a tetragonal Au1 Pt3(110) slab (P4/mmm) (7.9 Å thin film) was studied in DFT-PBEsol, where its density of electronic states g(E) within roughly 0.2 eV on either side of the Fermi level equals 1.387 states/eV per atom.